Calculated properties

compound	theory	remark	ΔE_elec of reaction [eV]	Gibbs reaction energy at 200 °C, all gases at 1 bar each [eV]	Gibbs reaction energy at 300 °C, all gases at 1 bar each [eV]	Gibbs reaction energy at 400 °C, all gases at 1 bar each [eV]
reaction Ni(EtCp)2(g) + 28 H2O(g) → Ni(s) + 14 CO2(g) + 37 H2(g)	rev-vdW-DF2	this method missed its lab check, putting depositions too far uphill	12.64	-4.90	-7.19	-9.58
the reaction Mo(C6H6)2(g) + 8/3 SiH3Cl(g) → MoSi2(s) + 2 C6H6(g) + 2/3 SiCl4(g) + 4 H2(g)	rev-vdW-DF2	this method missed its lab check, putting depositions too far uphill	-3.37	-4.98	-5.29	-5.60